Mg substituting for Li in LiAlO2 [P41212] (6.25% Mg) was studied in PBEsol+D3, where its calculated widest gap near the Fermi level equals 4.381 eV and its calculated gap between filled and empty levels equals 0.000 eV.
Within GGA-PBEsol, substitutional boron on the germanium site in GeC₇ [P-43m, cubic] (1 in 8) is found to have a calculated widest gap near the Fermi level of 2.420 eV and a calculated gap between filled and empty levels of 0.000 eV.
Substitutional mercury on the gallium site (site 2 of 8) in ordered GaSe₀.₇₅S₀.₂₅ [P3m1, trigonal] (12.5% Hg) was studied in optB88-vdW (remark: doubtful), where its calculated widest gap near the Fermi level equals 0.285 eV.
Ge substituting for Al (site 2 of 5) in YAl5N6 [P3m1] (1 in 15) was studied in optB88-vdW, where its calculated widest gap near the Fermi level equals 1.940 eV and its calculated gap between filled and empty levels equals 0.000 eV.
Within r²SCAN, a neutral Ge-on-Si antisite in ZrSnGeSi3N8 [R3m] (28-atom cell) is found to have a calculated widest gap near the Fermi level of 1.508 eV and a calculated gap between filled and empty levels of 1.508 eV.
Within r2SCAN+rVV10, substitutional lead on the indium site (site 1 of 2) in γ-indium monoselenide (1 in 14) is found to have a calculated widest gap near the Fermi level of 0.236 eV and a calculated gap between filled and empty levels of 0.000 eV. As measured, undoped InSe (γ, R3m) has a band gap of 1.29 eV.
OsSi [R3] (under +1% of biaxial strain in the (111) plane) was studied in revTPSS, where its calculated widest gap near the Fermi level equals 0.532 eV and its calculated gap between filled and empty levels equals 0.532 eV. As measured, unstrained OsSi (P213) has a band gap of 0.34 eV (direct).
trigonal selenium was studied in PBE+D3(BJ), where its calculated widest gap near the Fermi level equals 0.446 eV and its calculated gap between filled and empty levels equals 0.446 eV. As measured, it has a band gap of 1.8 eV (grey (trigonal)).